When Gd3NCl6 (space group P-1) is calculated with an estimate of Ce³⁺'s light (r2SCAN+U ΔSCF and a learned potential's force constants), the estimated Stokes shift of Ce³⁺ is 0.30 eV and the estimated width of each of Ce³⁺'s two emission bands at 300 K is 225 meV.
When the (210) facet of Sc2ZrCo (space group Pnma) (no spin) is calculated with DFT-r2SCAN, the work function is 3.2 eV.
When the (100) surface of Ba7ZrTa8O16N8 (space group Pm) is calculated with DFT-r2SCAN, the surface energy is 1.1 J/m².
We ran DFT-HSE06 on HgCd3Te4 (space group P-4m2) and found that its calculated band gap is 1.1 eV. Experimentally, Cd0.75Hg0.25Te (alloy, F-43m) has an optical gap of 1.15 eV (film, electrodeposited as x = 0.72, annealed at 300 C with Hg loss, optical absorption).
We ran DFT-r2SCAN on the (310) facet of ZnBe3Se4 (space group P-43m) and found that its surface energy is 0.8 J/m².
We ran r2SCAN+U on the (001) facet of CaV4O10 (space group P-1) and found that its adsorption energy of H2O on a metal or metalloid ion is -0.55 eV, its adsorption energy of NH3 on a metal or metalloid ion is -0.55 eV and its adsorption energy of H2O on a metal or metalloid ion less that of NH3 is 0.00 eV.
When interstitial Au in PbSnTe2 (space group P4/mmm) is calculated with the study of a defect (r2SCAN+rVV10, against HSE06's band edges), the defect's formation energy in mid-gap, under the growth that favours it is 0.97 eV and the interstitial's formation energy in mid-gap, from its element is 0.95 eV.
When Ni2MnTe3 (space group P6_3/mmc) is calculated with r2SCAN+rVV10, the magnetic moment is 0.0 μB per atom.
We ran r2SCAN+U on Ca8La8Mn7Fe8GeO48 (space group P1) and found that its largest atomic moment is 3.93 μB, its magnetisation is 0.79 T and its lead of parallel spins over the best other order is 6 meV per magnetic atom.
We ran r2SCANh on PbGa24Si7C8N24 (space group Cm) and found that its calculated band gap is 3.4 eV.
When Bi24V2O41 (space group P222) is calculated with DFT-r2SCAN, the density is 8.81 g/cm³, the energy above competing phases is -9 meV/atom and the cohesive energy is 4.14 eV/atom.
We ran DFT-r2SCAN on a neutral missing Th atom in Th3Pd2Si4 (space group C2/m) and found that its change of the net moment by a vacancy is 0.00 μB.
When La7YSc8O24 (space group Cm) is calculated with DFT-HSE06, the calculated band gap with spin-orbit coupling is 5.90 eV, the density is 5.71 g/cm³ and the energy above competing phases is 9 meV/atom.
When Gd2Si (space group I4/mcm) is calculated with DFT-r2SCAN, the shear modulus is 46 GPa and the Young's modulus is 111 GPa.
When AgRh2S4 (space group Fd-3m) is calculated with DFT-HSE06, the calculated band gap is 0.0 eV.
When the (100) surface of LiPd6Pt (space group Fm-3m) is calculated with DFT-r2SCAN, the surface energy is 1.8 J/m².
We ran r2SCAN+rVV10 on the (10-10) facet of Ga7Te10 (space group R32) and found that its surface energy is 0.4 J/m².
When defect chalcopyrite CdAl2S4 (space group I-4) is calculated with DFT-r2SCAN, the magnetic moment is 0.0 μB per atom.
We ran DFT-r2SCAN on a neutral S vacancy in K3SbS4 (space group Cmc21) and found that its change of the net moment by a vacancy is 0.00 μB.
We ran r2SCAN+rVV10 on Er2CdS4 (space group Fd-3m) and found that its bulk modulus is 73 GPa.
We ran DFT-r2SCAN on a neutral missing Th atom in Th2Rh2Hg (space group P4/mbm) (Th-rich) and found that its formation energy is 4.0 eV.
We ran DFT-r2SCAN on Gd3Pd6Ga2 (space group Im-3m) and found that its magnetic moment is 2.0 μB per atom.
We ran DFT-r2SCAN on CaY2BeO5 (space group P2_1/c) and found that its shear modulus is 72 GPa and its Young's modulus is 172 GPa.
When MnZr2N3 (space group Immm) is calculated with DFT-r2SCAN, the density is 6.98 g/cm³, the energy above competing phases is 70 meV/atom, the cohesive energy is 6.28 eV/atom and the states at Fermi level is 0.28 per eV per atom.